Calculated properties

1. K2MgPu3O12 (P-1): r²SCAN conduction-band density-of-states effective mass 6.9 m_e, N_c at 300 K 4.6e+20 per cm³, splitting between the lowest CB and the next like-spin CB 0.11 eV, E_CBM(opposite spin) − E_CBM 0.06 eV, effective hole mass 29 m_e, density of states effective mass of holes 13 m_e